DFT results

rev-vdW-DF2 predicts that Zr(MeCp)(CH3) adsorbed on Al-terminated D023-ZrAl3(110) (remark: this method missed its lab check) has a formation energy (against Zr(s), CH4(g) and H2(g)) of 4.25 eV.
TASK on r²SCAN+rVV10 geometries gives a TiC/Hf0.5Zr0.5O2/TiC capacitor (polar Pca2_1 (001) film, (110) electrodes, short-circuited) (8 cation planes thick, ordered alloy, rock-salt TiC strained to fit the film, single domain, polarization counted from cubic fluorite) (remark: not checked against measurements; an electrode reconstructed; an interface reacted) an out-of-plane electric field in the film (negative if it opposes the polarization) of -3.9 MV/cm.
r²SCAN predicts that silver interstitial in amorphous AlN (charge 0 e, most stable site in each amorphous cell, cell-averaged) (remark: not checked against measurements; a learned potential made the glass; the glass settled further in some cells; charge or spin leaves the guest in some cells) has a solution energy (against bulk Ag) of 2.45 eV and a solution energy (against a free Ag atom) of -0.42 eV.
HSE06 on r²SCAN geometries gives one extra Ni atom in a BPSG network with three B and two P to every 14 Si (charge 0 e, most stable site in each amorphous cell, cell-averaged) (remark: not checked against measurements; the glass is a bond-switching model) a solution energy (against a free Ni atom) of -1.38 eV.
optB88-vdW on rev-vdW-DF2 geometries gives an ordered monolayer of the phosphonic acid C18H39O3P (R-PO(OH)2 → RPO3H* + ½ H2, R = octadecyl) on bare WC(0001), ending in W (remark: not checked against measurements; a small difference, which magnifies errors) a reaction energy per added molecule (on going from 3.42 to 3.90 per nm², negative if favourable) of -5.5 eV and a reaction energy per added molecule (on going from 3.90 to 4.55 per nm², negative if favourable) of -6.8 eV.
r²SCAN gives an O atom (bonded to 3 Ga and 1 Zn at 1.83 to 2.21 Å) in amorphous Ga-Zn-O with Ga:Zn = 1:1 (non-defective cell, melt-quench realization 3) (remark: such values missed their lab check; a learned potential made the glass; the sign means little, as η is near 1) a quadrupole coupling C_Q of ¹⁷O of -3.02 MHz and a field-gradient asymmetry η of 0.93.
PBEsol on HSE06 geometries gives a Zn–Co defect pair (Zn_Si–Co_i) in diamond cubic Si (charge 0, spin 1/2, about Cs symmetry, nucleus: Si with 4 Si at 2.36 to 2.39 Å and 1 Co at 2.84 Å, 2.84 Å from the atom with the most spin) (remark: the ground state is unsure; may be spin-contaminated; the isotropic part lacks core polarization) an isotropic ²⁹Si hyperfine coupling a of -12.2 MHz and an axial ²⁹Si hyperfine coupling b (A∥ = a + 2b) of -1.32 MHz.
PBEsol + Kubo-Greenwood predicts that randomly distributed C interstitials in CoSi [P213] (6.2 defects per 100 lattice sites, initialized ferromagnetically, no phonons, orientationally averaged) (remark: not checked against measurements; unreliable and perhaps mostly an artifact, as the method gives even the perfect crystal a sizable resistivity; the host has few or slow carriers, so it may be off severalfold; the interstitials may not be on their most stable site; another site could change it twofold or more; a cell changed shape, which a film might not allow; not fully relaxed) has a residual resistivity of one spin channel alone (spin parallel to the starting moments) of 740 μΩ cm and a residual resistivity of one spin channel alone (spin antiparallel to the starting moments) of 740 μΩ cm.